Calculations on AuPO4 (C2/c) with r²SCAN yield a conduction-band Fröhlich electron–phonon coupling constant of 2.60 and a mean LO phonon frequency ωLO of 87 meV.

With r2SCAN+SOC, we obtain for holes in Ca(N3)2 (Fddd) a thermopower S with 1e+18 carriers/cm³ at 900 K of 880 μV K⁻¹, a thermopower S with 1e+19 carriers/cm³ at 900 K of 682 μV K⁻¹, a thermopower S with 1e+20 carriers/cm³ at 900 K of 483 μV K⁻¹ and a thermopower S with 1e+21 carriers/cm³ at 900 K of 284 μV K⁻¹.